the gas-phase dissociative electron attachment e⁻ + Si(CF3)Cl3 → SiCl3 + CF3⁻
functional: PBE0-D3(BJ)//ωB97X-D3(BJ)
remark: not checked against measurements
thermochemical threshold energy at 0 K: 1.87 eV

YNb6Sn6 in P6/mmm, r2SCAN structure
functional: r2SCAN + spin-orbit coupling + Boltzmann transport with a constant mean free path
remark: not checked against measurements
transverse orbital magnetoresistance Δρ/ρ (averaged over three axes, with field times mean free path at 100 T nm): 2.6 %
transverse orbital magnetoresistance Δρ/ρ (averaged over three axes, with field times mean free path at 1000 T nm): 54 %
longitudinal orbital magnetoresistance Δρ/ρ (averaged over three axes, with field times mean free path at 100 T nm): 0.85 %
longitudinal orbital magnetoresistance Δρ/ρ (averaged over three axes, with field times mean free path at 1000 T nm): 12 %